First-principles data

formula	space group	functional	remark	result
TaZr4TiN6	P4mm, #99	PET-OMat-S (machine-learned potential)	-	C44 93.12 GPa; ν_VRH 0.288; longitudinal sound speed in the polycrystalline material 7.157 km s⁻¹; polycrystalline shear wave velocity 3.905 km s⁻¹; elastic Debye temperature θ_D 573.8 K
Zn2GeTe4	I-42m, #121	MACE-MPA-0+D3(BJ) (machine-learned potential)	-	C44 21.13 GPa; ν_VRH 0.327; longitudinal sound speed in the polycrystalline material 2.917 km s⁻¹; polycrystalline shear wave velocity 1.480 km s⁻¹; elastic Debye temperature θ_D 159.4 K
CaSb2ZrO6	R3, #146	MACE-MPA-0 (machine-learned potential)	-	C44 13.67 GPa; ν_VRH 0.303; longitudinal sound speed in the polycrystalline material 4.066 km s⁻¹; polycrystalline shear wave velocity 2.160 km s⁻¹; elastic Debye temperature θ_D 278.3 K
Ag2HfBr6	P-31m, #162	PET-OMAD-S+D3(BJ) (machine-learned potential)	-	C44 6.15 GPa; ω_max(Γ) of the simulation cell 195.9 cm⁻¹; ν_VRH 0.341
Cd4SSeTe2	P3m1	Stillinger-Weber (force field)	-	C44 23.67 GPa; ν_VRH 0.278; longitudinal sound speed in the polycrystalline material 3.800 km s⁻¹; polycrystalline shear wave velocity 2.107 km s⁻¹; elastic Debye temperature θ_D 225.1 K
Ti2V3Fe	R-3m	MACE-MPA-0 (machine-learned potential)	doubtful: it relaxed to a cell whose proportions differ from the given one's by over 8%	C44 70.01 GPa; ν_VRH 0.335; longitudinal sound speed in the polycrystalline material 6.181 km s⁻¹; polycrystalline shear wave velocity 3.080 km s⁻¹; elastic Debye temperature θ_D 424.3 K
BaCa2P2	P-3m1, #164	PET-OMAD-S (machine-learned potential)	-	C44 30.52 GPa; ν_VRH 0.260; longitudinal sound speed in the polycrystalline material 4.762 km s⁻¹; polycrystalline shear wave velocity 2.712 km s⁻¹; elastic Debye temperature θ_D 289.1 K
SrCaSe6	P-4, #81	PET-OMat-S (machine-learned potential)	-	C44 16.69 GPa; ν_VRH 0.282; longitudinal sound speed in the polycrystalline material 3.551 km s⁻¹; polycrystalline shear wave velocity 1.957 km s⁻¹; elastic Debye temperature θ_D 220.6 K
W2SiP	P4mm, #99	PET-OMAD-S (machine-learned potential)	-	C44 162.9 GPa; ν_VRH 0.234; longitudinal sound speed in the polycrystalline material 5.809 km s⁻¹; polycrystalline shear wave velocity 3.423 km s⁻¹; elastic Debye temperature θ_D 471.1 K
Cs4BeSb2	R-3m, #166	MACE-MPA-0 (machine-learned potential)	-	C44 3.83 GPa; ν_VRH 0.363; longitudinal sound speed in the polycrystalline material 2.145 km s⁻¹; polycrystalline shear wave velocity 0.996 km s⁻¹; elastic Debye temperature θ_D 90.99 K
SrPd3Au2	P6/mmm, #191	PET-OMat-S (machine-learned potential)	-	C44 41.47 GPa; ν_VRH 0.316; longitudinal sound speed in the polycrystalline material 3.755 km s⁻¹; polycrystalline shear wave velocity 1.946 km s⁻¹; elastic Debye temperature θ_D 238.3 K
InNiBi	F-43m	r2SCAN	-	C44 21.77 GPa; ν_VRH 0.343; longitudinal sound speed in the polycrystalline material 3.514 km s⁻¹; polycrystalline shear wave velocity 1.719 km s⁻¹; elastic Debye temperature θ_D 206.1 K
KLiS	P-6m2, #187	SevenNet-0 (machine-learned potential)	-	C44 11.61 GPa; ν_VRH 0.226; longitudinal sound speed in the polycrystalline material 5.133 km s⁻¹; polycrystalline shear wave velocity 3.055 km s⁻¹; elastic Debye temperature θ_D 351.3 K
Zn2Cd3S3Te2	R3m, #160	PET-OMat-S (machine-learned potential)	-	C44 15.64 GPa; ν_VRH 0.329; longitudinal sound speed in the polycrystalline material 3.773 km s⁻¹; polycrystalline shear wave velocity 1.906 km s⁻¹; elastic Debye temperature θ_D 210.8 K
BaSn2Te3	P-3m1	PET-OMAD-S (machine-learned potential)	-	C44 37.79 GPa; ν_VRH 0.261; longitudinal sound speed in the polycrystalline material 3.285 km s⁻¹; polycrystalline shear wave velocity 1.869 km s⁻¹; elastic Debye temperature θ_D 189.3 K
Al5AsSb4	R3m, #160	MACE-MPA-0 (machine-learned potential)	-	C44 22.85 GPa; ν_VRH 0.299; empirically estimated Vickers hardness 3.879 GPa; longitudinal sound speed in the polycrystalline material 4.701 km s⁻¹; polycrystalline shear wave velocity 2.516 km s⁻¹; elastic Debye temperature θ_D 273.8 K